Simulation summary

Calculations on the aqueous conversion of [Ba(C10H12N2O8)(H2O)2]²⁻ (roughly dodecahedral, singlet, ligand bound by 2 amine N and 4 carboxyl O) to [Ba(C10H12N2O8)(H2O)3]²⁻ (capped square antiprismatic, singlet, ligand bound by 2 amine N and 4 carboxyl O) (balanced by liquid water; ligand, in any protonation state: ethylenediaminetetraacetate) with PBE0-D3(BJ)/SMD//B3LYP-D4 with no outer waters (remark: not checked against measurements) yield a Gibbs energy change under standard-state conditions at 25 °C of 4.4 kJ/mol.